Compound & Symmetry & Case & Theory & Result \\
\hline
Li2Sn2S3 & C2/m & - & DFT-r2SCAN & density ρ 3.36 g/cm3; signed distance to the hull of all other phases (positive above) 46 meV atom⁻¹; crystal binding energy relative to isolated atoms 3.53 eV atom⁻¹ \\
LuAP perovskite & - & - & DFT-HSE06 & computed E_gap 7.74 eV \\
Li4(OH)3Cl & P21/m & - & DFT-HSE06 & computed E_gap 6.58 eV \\
Cu2CdSnSe3S & Cm & temperature: 300, mass of: Se, mass: 32.1 & Boltzmann equation in the hybrid HSE06, with Se's mass set to 32.1 & average κ_L at 300 K (HSE06 BTE, one element's mass modified) 5.93 W/(m·K); maximum directional κ_lat at T = 300 K from the phonon BTE with HSE06 force constants and an artificial mass for one element 6.46 W/(m·K); lattice thermal conductivity along the least conductive direction at 300 K (BTE, HSE06, atomic mass of one element changed) 5.46 W/(m·K); HSE06 BTE anisotropy factor of κ_lat (max/min over directions) at T = 300 K with the mass of one atomic species changed 1.18; average isotopically pure lattice thermal conductivity at 300 K (BTE, HSE06, atomic mass of one element changed) 6.01 W/(m·K); HSE06-BTE average phonon linewidth normalized by frequency at 300 K with mass substitution on one element 2.12 % \\
Cs2AgCd & R3m & - & isotropic Eliashberg theory in r²SCAN & isotropic Migdal–Eliashberg critical temperature 0.0 K \\
Nb2CuSi2 & P4/mbm & element: Cu & r²SCAN, harmonic & lowest optical phonon frequency ω_opt(Γ) in r2SCAN (< 0 if imaginary) 18 1/cm; highest optical phonon frequency at the Gamma point calculated with r2SCAN without LO/TO splitting 505 1/cm; r2SCAN frequency of the softest cell-doubling mode (imaginary shown as negative) 71 1/cm; wavenumber of the largest imaginary mode at the r²SCAN level (written as negative, 0 if absent) 0 1/cm; highest phonon frequency calculated with r2SCAN 505 1/cm; centre of gravity of the r²SCAN vibrational density of states 231 1/cm \\
LaGaSe2 & Pm & - & r²SCAN+rVV10 & density ρ 6.19 g/cm3; signed distance to the hull of all other phases (positive above) 28 meV atom⁻¹; crystal binding energy relative to isolated atoms 4.78 eV atom⁻¹ \\
KPdP & P213 & - & HSE06, intrinsic part, bands filled at 300 K & spin Hall conductivity σ_SH from the HSE06 hybrid functional 281 ħ/e S/cm; HSE06 spin Hall conductivity with spin polarization parallel to the spin current 15 ħ/e S/cm \\
Ca2Rh2Al & C2/c & - & DFT-r2SCAN & volume 20.7 Å³/atom \\
Zr3Mn4Si4 & Immm & - & Meep, on r²SCAN & extinction ratio of the wire grid at 365 nm 31.1 dB; pass-axis transmittance of the wire grid at 365 nm 65 % \\
Rb2MgGeTe4 & I-42m & - & r²SCAN+rVV10 & density ρ 4.67 g/cm3; signed distance to the hull of all other phases (positive above) -23 meV atom⁻¹; crystal binding energy relative to isolated atoms 3.06 eV atom⁻¹ \\
RuSi2 & Cmce & - & Boltzmann equation in r²SCAN & off-diagonal share of the lattice thermal conductivity at 300 K from r2SCAN Boltzmann transport 2.38 %; lattice thermal conductivity anisotropy ratio κ_max/κ_min at 300 K (BTE, r2SCAN) 1.14; 300 K lattice thermal conductivity (LTC) in the lowest-κ direction from r2SCAN Boltzmann transport calculations 18.79 W/(m·K); average phonon linewidth-to-frequency ratio at 300 K from the Boltzmann transport equation with r2SCAN 0.38 %; r²SCAN-calculated mean κ_ph at 300 K 19.9 W/(m·K) \\